Computed values

ordered Sr$_{0.5}$Ca$_{0.5}$IrIn$_4$ [Pmm2]
functional: DFT (r2SCAN)
mean Ca–neighbor distance (13 nearest neighbors): 3.471 Å